Computed values

Q: What does LDA on r2SCAN+rVV10 geometries give for a free-standing (101)-oriented anatase TiO$_2$ film (I41/amd, 6 cation layers thick) (2×1 cell, bare, doped with 1 Ba for Ti and 1 O vacancy per 39 Å² cell, dopants in the middle layers) (remark: not checked against measurements)?
A: The solution energy (taking up rock-salt BaO and giving off rutile TiO2) is 0.961 eV per Ba and the magnitude of the doping-induced change in the vacuum-level step is 0.38 eV.